Calculated properties

Within r2SCAN with HSE06 band edges, a N_O center in GeO₈Sn₃ (Immm) (lattice site 4h, frac. coords 0 0.2 0.5, in the growth limit where the defect forms most readily) is found to have a formation energy at the VBM for charge state +3 of 0.82 eV. Within r2SCAN with HSE06 band edges, a La_In center in InLa₃O₆ (Cmc2₁) (optimal growth conditions for forming the defect) (remark: further charges may be stable) is found to have a formation energy at the VBM for charge state +1 of -0.19 eV and a formation energy at the VBM for charge state 0 of 0.70 eV. Within r2SCAN with HSE06 band edges, Fe on Sb's site in Sb2O3 (Pccn) (in the growth that favours it most) (remark: further charges may be stable) is found to have a formation energy at the VBM for charge state +1 of 0.91 eV and a formation energy at the VBM for charge state 0 of 1.50 eV. A Teᵢ center in Se₈Sn₃Te (R-3m) (optimal growth conditions for forming the defect) was studied in r2SCAN+rVV10 with HSE06 band edges (remark: further charges may be stable), where its formation energy at the VBM for charge state +2 equals 0.49 eV, its formation energy at the VBM for charge state +1 equals 0.74 eV and its formation energy at the VBM for charge state 0 equals 1.04 eV. Within r2SCAN with HSE06 band edges, Nb on Hf's site in α-NaFeO2-type SrHfN2 (R-3m) (in the growth that favours it most) (remark: further charges may be stable) is found to have a formation energy at the VBM for charge state +1 of -0.77 eV and a formation energy at the VBM for charge state 0 of 0.42 eV. A Mn_Pt center in bismuth platinate pyrochlore (in equilibrium with the host's decomposition products) was studied in r2SCAN with HSE06 band edges (remark: further charges may be stable), where its formation energy at the VBM for charge state 0 equals 0.24 eV and its formation energy at the VBM for charge state -1 equals 1.43 eV. A Pm_Ba center in barium metaniobate (Pbam) (optimal growth conditions for forming the defect) was studied in r2SCAN with HSE06 band edges (remark: further charges may be stable), where its formation energy at the VBM for charge state +1 equals -2.62 eV. Within r2SCAN+rVV10 with HSE06 band edges, a Ge_Sn center in Ge₇SnTe₈ (R3m) (optimal growth conditions for forming the defect) is found to have a formation energy at the VBM for charge state 0 of -0.06 eV. A Cd_Ag center in silver metaphosphate (P2₁/c) (optimal growth conditions for forming the defect) was studied in r2SCAN with HSE06 band edges, where its formation energy at the VBM for charge state +1 equals -0.63 eV. Within r2SCAN+rVV10 with HSE06 band edges, a native vanadium interstitial in αII-vanadyl phosphate (optimal growth conditions for forming the defect) (remark: further charges may be stable) is found to have a formation energy at the VBM for charge state +1 of -0.56 eV. Mn on La's site in Ba2LaAg5S6 (C2/m) (in the growth that favours it most) was studied in r2SCAN with HSE06 band edges, where its formation energy at the VBM for charge state 0 equals 1.20 eV. Within r2SCAN with HSE06 band edges, an O_N center in Ba₃N₂OZn (P4/mmm) (optimal growth conditions for forming the defect) (remark: further charges may be stable) is found to have a formation energy at the VBM for charge state +1 of -0.40 eV and a formation energy at the VBM for charge state 0 of 0.89 eV. Interstitial Al in Y3AlO6 (Cmc21) (in the growth that favours it most) was studied in r2SCAN with HSE06 band edges (remark: further charges may be stable), where its formation energy at the VBM for charge state +2 equals -3.43 eV, its formation energy at the VBM for charge state +1 equals 0.60 eV, its formation energy at the VBM for charge state 0 equals 5.85 eV and its formation energy at the VBM for charge state -1 equals 11.25 eV. Te on Sn's site in SrSnTeO6 (P312) (in the growth that favours it most) was studied in r2SCAN with HSE06 band edges (remark: further charges may be stable), where its formation energy at the VBM for charge state 0 equals 0.97 eV. A Mn_Ca center in rock-salt calcium selenide (optimal growth conditions for forming the defect) was studied in r2SCAN+rVV10 with HSE06 band edges, where its formation energy at the VBM for charge state +2 equals 0.41 eV, its formation energy at the VBM for charge state +1 equals 0.22 eV and its formation energy at the VBM for charge state 0 equals 0.43 eV. A Kᵢ center in AgKO (I4/mmm) (optimal growth conditions for forming the defect) was studied in r2SCAN with HSE06 band edges, where its formation energy at the VBM for charge state +1 equals -0.76 eV. A Niᵢ center in Ni₂O₇Sc₂ (Fd-3m) (in equilibrium with the host's decomposition products) was studied in r2SCAN with HSE06 band edges (remark: further charges may be stable), where its formation energy at the VBM for charge state +3 equals -0.40 eV and its formation energy at the VBM for charge state +2 equals 0.35 eV. A V_N center in Ca₂N₃Nb (C2/c) (8f (0.14, 0.44, 0.06), growth conditions giving the lowest defect formation energy) was studied in r2SCAN with HSE06 band edges (remark: further charges may be stable), where its formation energy at the VBM for charge state +3 equals -2.89 eV and its formation energy at the VBM for charge state +2 equals -2.35 eV. A N_O center in HfO₈Zr₃ (P1) (under growth conditions most conducive to the defect, on the 1a site at (0.34, 0.36, 0.4)) was studied in r2SCAN with HSE06 band edges (remark: further charges may be stable), where its formation energy at the VBM for charge state +1 equals 0.50 eV. A Nb_Hf center in Ba₂HfO₄ (I4/mmm) (optimal growth conditions for forming the defect) was studied in r2SCAN with HSE06 band edges, where its formation energy at the VBM for charge state +1 equals -3.75 eV, its formation energy at the VBM for charge state 0 equals 0.24 eV, its formation energy at the VBM for charge state -1 equals 4.75 eV and its formation energy at the VBM for charge state -2 equals 9.59 eV. Within r2SCAN with HSE06 band edges, a Hᵢ center in AlO₉V₃ (C2/c) (optimal growth conditions for forming the defect) is found to have a formation energy at the VBM for charge state -1 of 4.09 eV. An Oᵢ center in GeO₆Se₂ (Pa-3) (optimal growth conditions for forming the defect) was studied in r2SCAN with HSE06 band edges, where its formation energy at the VBM for charge state +2 equals 0.97 eV. An O_N center in N₂O₃Zr₃ (Cm) (under growth conditions most conducive to the defect, on the 2a site at (0.56, 0, 0.36)) was studied in r2SCAN with HSE06 band edges (remark: further charges may be stable), where its formation energy at the VBM for charge state +1 equals -2.44 eV. Within r2SCAN with HSE06 band edges, a Si_V center in aluminum vanadate (C2/m) (optimal growth conditions for forming the defect) (remark: further charges may be stable) is found to have a formation energy at the VBM for charge state 0 of 2.81 eV and a formation energy at the VBM for charge state -1 of 4.36 eV. Within r2SCAN with HSE06 band edges, a Ge_P center in FeP₄Si₄ (P1) (under growth conditions most conducive to the defect, on the 1a site at (0.63, 0.4, 0.12)) is found to have a formation energy at the VBM for charge state +1 of 0.59 eV. Within r2SCAN with HSE06 band edges, an Agᵢ center in silver(III) oxide (Fdd2) (in equilibrium with the host's decomposition products) is found to have a formation energy at the VBM for charge state +4 of -0.96 eV and a formation energy at the VBM for charge state +1 of 0.07 eV. Mn on Sc's site in Sc6WO12 (R-3) (in the growth that favours it most) was studied in r2SCAN with HSE06 band edges (remark: further charges may be stable), where its formation energy at the VBM for charge state 0 equals 0.35 eV. A Cd_Ag center in silver permanganate (P2₁/c) (in equilibrium with the host's decomposition products) was studied in r2SCAN with HSE06 band edges (remark: further charges may be stable), where its formation energy at the VBM for charge state +1 equals -0.25 eV. Within r2SCAN with HSE06 band edges, O on N's site in Sr3BN3 (P4/mmm) (site 1c at 0.5 0.5 0, in the growth that favours it most) (remark: further charges may be stable) is found to have a formation energy at the VBM for charge state 0 of 0.35 eV. Within r2SCAN with HSE06 band edges, a Taᵢ center in monoclinic lanthanum tantalate (optimal growth conditions for forming the defect) (remark: further charges may be stable) is found to have a formation energy at the VBM for charge state +1 of 0.13 eV. Within r2SCAN+rVV10 with HSE06 band edges, V on Sb's site in kermesite (Sb2OS2) (P-1) (site 2i at 0.04 0.67 0.13, in the growth that favours it most) (remark: further charges may be stable) is found to have a formation energy at the VBM for charge state +2 of -0.50 eV and a formation energy at the VBM for charge state +1 of 0.88 eV. Within r2SCAN with HSE06 band edges, interstitial Sr in SrAu2O4 (I41/a) (in equilibrium with the phases into which the crystal would decompose) (remark: further charges may be stable) is found to have a formation energy at the VBM for charge state 0 of 5.12 eV.